formula  system  theory  remark  isotropic ⁶⁹Ga hyperfine interaction A_iso [MHz]  smallest-magnitude principal value of the ⁶⁹Ga hyperfine tensor [MHz]  principal ⁶⁹Ga hyperfine coupling constant of intermediate magnitude [MHz]  ⁶⁹Ga hyperfine principal value (largest in magnitude) [MHz]
amorphous Ga-Zn oxide (Ga:Zn = 1:2)  Ga atom (neighbours O at 1.81, 1.82, 1.88 and 1.90 Å; nearest metal Zn at 2.78 Å; 4.67 Å from the defect) at an O vacancy holding one H (charge 0; as H on metal; the missing O was bonded to 2 Ga and 1 Zn; nearest metals Zn at 1.7 Å, Ga at 2.1 Å, Ga at 2.1 Å, Ga at 3.4 Å and Zn at 3.4 Å)  HSE06 on r2SCAN geometries  not checked against measurements; a learned potential made the glass; it may ionize in a larger cell; this method's Ga and In couplings were 30 to 70% too small in two measured radicals; the isotropic part lacks core polarization; this form is never the stable one in HSE06  38.9  36.7  36.9  43.0